Simulation summary

Na3Ga3GeO8 in R-3m by DFT (r2SCAN) -> calculated VBM–CBM gap 4.14 eV
NiNCl2 in C2/m, No. 12 by r²SCAN+U+rVV10 -> μ_Ni 1.67 μB
V3O4F2 in C2/m, No. 12 by hybrid DFT (HSE06) -> maximum magnitude of the atomic-sphere moment μ(V) 1.52 μB
Ba3Pu2MoO9 in Pc, No. 7 by r²SCAN+U -> average volume per atom 15.9 Å3/atom